Simulation summary

crystal & system & theory & remark & result \\
\hline
polar orthorhombic (Pca21) HfO2 & (111) film at 0% biaxial strain, uniform polarization reversal with the polar and spacer layers swapping roles & LDA & not checked against measurements & spontaneous polarization (half the charge switched along c) 56.8 μC/cm² \\
surface reaction WOCl2_ads → WOCl_ads + Cl_ads on single-crystal W(110) & - & harmonic transition-state theory on RPBE//rev-vdW-DF2 & - & log10 of the forward rate constant in s⁻¹ (200 °C) 10.0; log10 of the forward rate constant in s⁻¹ (300 °C) 10.5; log10 of the forward rate constant in s⁻¹ (400 °C) 10.8; log10 of the backward rate constant in s⁻¹ (300 °C, per site at unit coverages) 4.6 \\